With r2SCAN+rVV10, we obtain for 2H-tungsten(IV) selenide [P6_3/mmc] (remark: the highest of several in any direction) a LO phonon at Γ of 309 cm⁻¹.

With BLYP, we obtain for CoTiO3 [R-3] (remark: the highest of several in any direction) a LO phonon at Γ of 658 cm⁻¹.

Calculations on rocksalt indium(II) telluride with r2SCAN0 (remark: the same as its TO mode, since it is a metal in this method) yield a LO phonon at Γ of 80.0 cm⁻¹.

Calculations on orthorhombic SnZrS3 [Pnma] with r2SCAN+D3 (remark: the highest of several in any direction) yield a LO phonon at Γ of 340 cm⁻¹.

With revPBE, we obtain for trigonal BiTeI (bismuth tellurium iodide) [P3m1] (remark: it relaxed far from the starting structure; the highest of several in any direction) a LO phonon at Γ of 143 cm⁻¹.

Calculations on wulfenite (lead molybdenum oxide) with PBE0 (remark: the highest of several in any direction) yield a LO phonon at Γ of 923 cm⁻¹.

With r2SCANh, we obtain for rock-salt EuS [Fm-3m] (remark: the same as its TO mode, since it is a metal in this method) a LO phonon at Γ of 179 cm⁻¹. In the lab, it shows a zone-centre LO phonon of 266.5 cm⁻¹ (cubic, IR measurement).

Calculations on Ca(OH)2 [P-3m1] with revPBE (remark: the highest of several in any direction) yield a LO phonon at Γ of 3747 cm⁻¹.

With B3LYP, we obtain for alpha-sodium tetrathioantimonate (remark: the highest of several in any direction) a LO phonon at Γ of 392 cm⁻¹.

Calculations on cubic barium zirconium oxide with r2SCAN0 (remark: the highest of several) yield a LO phonon at Γ of 712 cm⁻¹.

With DFT (r2SCAN), we obtain for trigonal dilithium hexafluorozirconate (remark: the highest of several in any direction) a LO phonon at Γ of 634 cm⁻¹.

Calculations on perovskite potassium trifluorocuprate(II) [I4/mcm] with r2SCAN+D4 (remark: the highest of several in any direction; with HSE06's ε∞) yield a LO phonon at Γ of 570 cm⁻¹.

Calculations on perovskite potassium trifluorocobaltate(II) with DFT (LDA) (remark: the highest polar mode's; the same as its TO mode, since it is a metal in this method) yield a LO phonon at Γ of 486 cm⁻¹.

Calculations on rhombohedral CrSc3O6 [R-3] with BLYP (remark: the highest of several in any direction) yield a LO phonon at Γ of 681 cm⁻¹.

With HSEsol, we obtain for rhombohedral RbClO3 (rubidium chlorate) [R3m] (remark: the highest of several in any direction) a LO phonon at Γ of 1089 cm⁻¹.

Calculations on chalcopyrite CuInS2 [I-42d] with HSEsol (remark: the highest of several in any direction) yield a LO phonon at Γ of 357 cm⁻¹.